First-principles data

Crystal, Symmetry, Case, Functional, Calculated max. energy gap near E_F [eV], Calculated occupied-unoccupied gap [eV]
Al3PAs2, C222, "neutral Li interstitial, 24-atom cell", GGA-PBE, 1.224, 0.000